| Formula | Symmetry | Case | Method | Atomic volume [Å3/atom] |
|---|---|---|---|---|
| AlBNAs | #187 | uniaxially strained by -2% along [112̄0] | PET-OMat-S+D3(BJ) (machine-learned potential) | 14.7 |